Task: estimate the LAK on r²SCAN geometries result for InP (F-43m) with Te on 3.7% of the P sites (7.3×10²⁰ cm⁻³) (periodic array of neutral dopants, at the undoped r2SCAN+rVV10 lattice, no spin-orbit coupling) (remark: not checked against measurements).
Answer: zone-folding-corrected Fermi velocity ratio v_F(doped)/v_F(undoped band) 1.01, unfolded spectral weight at the Fermi level 97 %, Te band character at E_F 1.8 % and host band weight on the substitution site before doping (at the Fermi surface) 1.4 %

Q: What does r²SCAN+rVV10 with HSE06 band edges give for Ni incorporated on the In sublattice in ordered In0.75Al0.25As in P-43m (ordered alloy, at the chemical-potential limit that minimizes the defect formation energy, μ_Ni = -0.38 eV and μ_In = -0.47 eV referenced to the elements) (remark: the defect may not keep this charge in a larger cell; not checked against measurements)?
A: The formation energy in the +1 charge state with the Fermi level at the valence band maximum is 1.77 eV.

Q: What does ωB97M-V with measured sublimation enthalpies and rev-vdW-DF2's formation energy of the solid give for the reaction 6 AlH3(N(CH3)3)(g) + 4 Ti(CH3)Cl3(g) → TiAl2(s) + 3 TiCl4(g) + 4 AlH2(CH3)(g) + 6 N(CH3)3(g) + 5 H2(g) (remark: this method missed its lab check)?
A: The ΔH_r at 298 K is 2.63 eV.

Q: What does RPBE on r²SCAN geometries give for Zn_Ti in a-TiN (averaged over sites) (remark: not checked against measurements; a learned potential made the glass; some hops end in hardly any well; only 2 sites gave a value; sites were chosen for an easy hop of the host's atom)?
A: The hopping barrier to a neighbouring vacant Ti site is 0.16 eV and the excess activation energy of vacancy-mediated hopping over Ti's own (hop barrier difference less vacancy binding) is -1.19 eV.

Task: estimate the r²SCAN+rVV10 result for the reaction SiMe3* → SiMe2* + Me* (further dissociation; following SiMe3(NMe2) → SiMe3* + NMe2*; the grafted Si is bonded to three Cu of the surface) on bare Cu(111) (0.88 nm² cell).
Answer: TS bond length of the Si–C bond that is cleaved 2.74 angstrom and lower bound on the imaginary mode frequency at the first-order saddle point 116 cm-1

Task: estimate the RPBE result for Re on Ta's site in theta-TaN in P-6m2 (remark: not checked against measurements).
Answer: relaxation volume -2.3 Å³, dE_f/dε for biaxial strain in the (001) plane, tension positive 56 meV/% and strain derivative of the defect formation energy under uniaxial tension along [100] 20 meV/%

Q: What does DFT-r2SCAN give for the Ir interstitial in gallium(III) arsenide (spin magnetic moments of 1 and 0 μB in charge states 0 and -1, respectively) (remark: such energies were too low in their lab check)?
A: The vertical defect-to-conduction-band transition energy, initial charge -1 is 0.30 eV and the vertical photoluminescence energy for hole capture at charge -1 is 0.66 eV.

Task: estimate the HSE06 ΔSCF on r²SCAN+rVV10 geometries result for a C atom (in C4H12NSi; bonded to 2 H, N and C; one of 2 alike) of reacted SiH2(NEt2)2 (split into C4H12NSi (on O) and C4H10N (on Si)) on dried a-SiO2 slab with a free OH coverage of 1.4 nm⁻² and strained Si exposed at the surface (surface concentration Γ = 0.69 nm⁻²) (remark: not checked against measurements; one small patch, and a learned potential made the glass; the surface is metastable, as it has a lower form; other products may be lower).
Answer: core-level C 1s binding-energy shift (relative to C bonded to 2 H, N and C in gaseous SiH2(NEt2)2) 0.25 eV

Q: What does ωB97M-V//ωB97X-D3(BJ) give for gaseous NbF2Cl (name: chlorodifluoroniobium) (remark: a ground state's spin is unsure)?
A: The Nb 4d AO contribution to the excess-electron MO (optimized anion) is 86 %, the F 2p AO contribution to the excess-electron MO (optimized anion) is 10 %, the proportion of the additional electron's orbital in the relaxed negative ion not described by the free atoms' occupied shells is 4 % and the root-mean-square orbital radius r_rms of the excess electron (relaxed anion) is 1.3 angstrom.

Task: estimate the rev-vdW-DF2 result for the reaction CH2CHC* + O* → CHCHC* + OH* on the Rh(111) surface (remark: not checked against measurements).
Answer: ΔE of reaction with adsorbates at infinite separation 0.31 eV

Q: What does optB88-vdW//rev-vdW-DF2 give for splitting of chemisorbed WO(OH)Cl2 into adsorbed WO2Cl2 and a hydrogen adatom on Si-terminated WSi2(112) with the tetragonal structure (remark: this method puts whole depositions too far uphill; the surface itself rearranges)?
A: The ΔE of reaction with adsorbates at infinite separation is -1.04 eV.

Task: estimate the DFT-HSE06 result for B on Si's site next to B on Si's site in beta-Si3N4 in P63/m (charge -1, spin 1/2, about Cs symmetry, nucleus: Si with 4 N at 1.73 to 1.76 Å, 3.28 Å from the atom with the most spin, mean of 4 alike).
Answer: integrated spin magnetization in the atom's Voronoi volume 0.000 electrons and d-projected spin magnetization within the atom's PAW sphere 0.001 electrons

Task: estimate the r²SCAN+rVV10 result for pyridine adsorbed on amorphous InGaZnO4 with 6.9 OH per nm² (0.86 intact molecules per nm²) (remark: one small patch, and a learned potential made the glass; the surface is metastable, as it has a lower form; a bond of the surface opens).
Answer: length of the shortest adsorbate-to-surface N-Zn bond 2.08 angstrom

Q: What does ωB97M-V//r²SCAN+rVV10 with a CCSD(T) cluster correction give for the reaction Cl* + Ge2H6 → H* + GeH2(GeH3)Cl on Si0.5Ge0.5(100)-(2×1), with one Cl on each dimer atom (1.22 nm² cell) (remark: r2SCAN+rVV10 missed its lab check on barriers; a lower path may exist; one random arrangement of the alloy)?
A: The ΔE‡ relative to the separated reactants is 1.26 eV.

Task: estimate the transition-state theory on rev-vdW-DF2//r²SCAN+rVV10 result for tricarbonyl(1,3-cyclohexadiene)ruthenium adsorbed on a full inhibitor layer of butanal (bound by butanal → C4H7O* + ½ H2; 3.8 per nm²) on Ru(0001) (clean surface) (1.57 nm² surface unit cell) (remark: not checked against measurements; with estimated vibrations).
Answer: log10 of the molecular desorption rate constant in s⁻¹ at 150 °C 11.9

Q: What does transition-state theory on r²SCAN+rVV10 give for the reaction WOCl4 → WOCl3* + Cl* on bare TiN(100) (1.16 nm² cell, gas at 10 Pa) (remark: this method missed its lab check on sticking probabilities)?
A: The activation energy for reaction out of the adsorbed state from the Arrhenius equation at 250 °C is 0.72 eV, the log10 A (s⁻¹), reaction from the adsorbed state, 250 °C is 12.8, the log10 of the rate constant from the adsorbed state in s⁻¹ at 250 °C is 5.9, the log k_b (base 10, backward reaction, s⁻¹) at 250 °C is 5.0 and the log10 of the one-way (forward) rate per site in s⁻¹ at 250 °C, with no reverse reaction is 4.1.

Q: What does r²SCAN+rVV10//rev-vdW-DF2 give for CHCHCHCCH* → CHCHCH* + CHC* on Si-terminated RhSi(011) (MnP-type, b < a < c) (remark: the same calculation in rev-vdW-DF2 missed its lab check)?
A: The E_a from the adsorbed reactant is 1.49 eV.

Task: estimate the PBE0-D3(BJ)/SMD//B3LYP-D4 result for the aqueous cleavage of the Si-O bond of SiF2-O in the ring SiF2O(SiH2O)4 (a cluster model of SiO2) by OH⁻ (plus 3 explicit H2O, etchant conc. 1 M, proceeding associatively) (remark: this method missed its lab check; no saddle was found, so a constrained structure stands in for it).
Answer: free energy of TS1 (Si–O formation with H transfer) relative to the isolated reactants at 25 °C 40.5 kJ mol⁻¹

Task: estimate the DFT-r2SCAN result for interstitial H at the Σ5 (310)[001] symmetric tilt grain boundary in CsCl-type NiAl (1.29 solute atoms per nm²) (remark: not checked against measurements).
Answer: segregation energy at the most favourable site relative to the corresponding bulk NiAl site, negative if bound -0.80 eV

Q: What does ωB97X-D3(BJ) give for gaseous BiI3 (name: bismuth triiodide)?
A: The zero-point energy is 0.047 eV.

Task: estimate the ωB97M(2)//PBE0-D3(BJ) result for gaseous IrBr2 (remark: spin-orbit coupling is treated only roughly).
Answer: BS-doublet energy relative to the quartet state 49.9 kJ mol⁻¹

Task: estimate the HSE06-D3//r²SCAN+rVV10 result for tricarbonyl(2,3-dimethylbutadiene)ruthenium adsorbed on bare monoclinic WO3(001) (coverage 0.92 per nm², intact) (remark: not checked against measurements).
Answer: binding energy to the surface (negative if bound) -1.07 eV

Task: estimate the r²SCAN+rVV10 result for the reaction NH3(g) + CH3* → NH2* + CH4(g) (exchange with a surface group; the molecule's H atom bonds to the surface group's C atom, and the rest of the molecule stays on the surface) at a surface Ga atom on otherwise bare Al0.5Ga0.5N(10-10) (N-H at a neighbouring site, 1.27 nm² periodic surface cell) (remark: not checked against measurements; one random arrangement of the alloy).
Answer: E_ads before reaction (negative = bound) -1.61 eV, reaction energy ΔE, separated reactants → separated products -0.46 eV, reaction energy from separated reactants to adsorbed products, before desorption -0.74 eV and energy of desorption of the gaseous product 0.29 eV

Q: What does scalar-relativistic r²SCAN give for the isolated neutral Li–Lu diatomic system (positive sign corresponds to δ+ on Lu, lowest electronic state obtained)?
A: The dipole moment with the atoms 0.9 Å apart is 2.36 D, the dipole moment with the atoms 1 Å apart is 2.20 D, the dipole moment with the atoms 1.1 Å apart is 1.91 D, the dipole moment with the atoms 1.2 Å apart is 1.54 D, the dipole moment with the atoms 1.3 Å apart is 1.11 D and the dipole moment with the atoms 1.4 Å apart is 0.68 D.

Q: What does a collision-limit estimate on CCSD(T)//PBE0-D3(BJ) give for the gas-phase reaction WF5(NHtBu) → WF5 + NHtBu (remark: not checked against measurements)?
A: The common logarithm of an upper bound on the high-pressure-limit rate constant in s⁻¹ at 200 °C is -15.6, the common logarithm of an upper bound on the high-pressure-limit rate constant in s⁻¹ at 300 °C is -9.2 and the common logarithm of an upper bound on the high-pressure-limit rate constant in s⁻¹ at 400 °C is -4.8.

Q: What does ωB97M-V/SMD//B3LYP-D4 with no outer waters give for the aqueous conversion of [La(C3H2O4)(H2O)8]⁺ (capped square antiprismatic, singlet, ligand bound by 1 carboxyl O) to [La(C3H2O4)(H2O)6]⁺ (square antiprismatic, singlet, ligand bound by 2 carboxyl O) (balanced by liquid water; ligand, in any protonation state: malonate) (remark: not checked against measurements)?
A: The standard Gibbs free energy change at 25 °C is -13.0 kJ mol⁻¹.

Q: What does DD-RSH-CAM give for the Mg interstitial in monoclinic arsenic(III) telluride?
A: The shortest Mg–Te bond length, q = +2 is 2.89 angstrom.

Task: estimate the rev-vdW-DF2 result for the reaction CH3* + O* → CH2* + OH* on the Ir(111) surface (remark: this method missed its lab check).
Answer: barrier height from the separately adsorbed reactants 1.38 eV

Task: estimate the ωB97M-V/SMD//B3LYP-D4 with no outer waters result for aqueous [Sn(NO3)(OH)3(H2O)2] (octahedral, singlet, ligand bound by 1 O; ligand, in any protonation state: nitrate).
Answer: Sn partial atomic charge (IAO) 1.97 e, intrinsic atomic orbital (IAO) charge of the NO3 ligand -0.72 e, ⟨q_IAO⟩ of the OH ligands -0.55 e, IAO charge per coordinated H2O (avg.) 0.19 e and net atomic charge of the most positive H from IAO population analysis 0.449 e

Task: estimate the PBE0-D3(BJ) result for the gas-phase reaction AlH2Me → AlH2 + Me (remark: not checked against measurements).
Answer: enthalpy of bond dissociation at 298 K 331.4 kJ mol⁻¹ and reaction entropy at a temperature of 298 K and a pressure of 1 bar 146 J/(mol K)

Q: What does ωB97M-V/SMD//B3LYP-D4 with no outer waters give for [Ag(CN)2]- (solvent: water) (linear, singlet, ligand bound by 2 C; ligand, in any protonation state: cyanide)?
A: The Ag–C(ligand) Wiberg bond index is 0.43.

Task: estimate the DD-PBE0 on HSE06 geometries result for the H-C pair (H_i–C_O) in monoclinic hafnium dioxide (charge 0, spin 1/2, on the O site with 3 Hf at a mean 2.08 Å, about C1 symmetry, nucleus: O with 4 Hf at 2.15 to 2.26 Å, 2.86 Å from the atom with the most spin) (remark: this charge is never the stable one).
Answer: ¹⁷O isotropic hyperfine coupling constant -13.5 MHz, ¹⁷O dipolar hyperfine coupling T (A∥ = a_iso + 2T) -4.60 MHz, nuclear quadrupole coupling constant of ¹⁷O -0.66 MHz and integrated spin magnetization in the atom's Voronoi volume 0.033 electrons